Simulation summary

TiCrC [R3m], (11-20) surface, slab thickness = 8.9 Å; GGA-PBEsol; surface energy σ 3.1 J/m^2